Pb$_{2}$Sn$_{2}$S$_{3}$Te (P$\bar{1}$); r2SCAN; lattice parameter along the a axis 4.266 angstrom; cell length b 7.354 angstrom; cell parameter along the c axis 7.407 angstrom